At the r2SCAN level, Ag5CuV2O8 [P1] (remark: no self-trapped carrier was found) shows an electron self-trapping energy of 0.00 eV.
At the r2SCAN level, CaGeO3 perovskite [Pnma] (remark: no self-trapped carrier was found) shows an electron self-trapping energy of 0.00 eV and an electron self-trapping energy at a metal or metalloid site of 0.00 eV.
At the r2SCAN level, KTaMoO6 [Cc] shows an electron self-trapping energy of 0.98 eV, a depth of the electron polaron state below the conduction band minimum of 2.04 eV and an electron self-trapping energy at a metal or metalloid site of 0.98 eV.
At the r2SCAN level, Na3NbO4 [C2/m] shows an electron self-trapping energy of 0.79 eV, a depth of the electron polaron state below the conduction band minimum of 1.91 eV and a depth of the self-trapped electron level on Nb of 1.91 eV.